Computed values

optB88-vdW run on Pt₃SiGe₄ (#160) finished: near-Fermi-level density of states (DOS, window half-width ≈ 0.2 eV) = 0.397 states/eV per atom
HSE06 run on Ti3Pt2Au (P4/mmm), on the lattice of Sc3Pt2Au finished: computed band gap Eg = 0.00 eV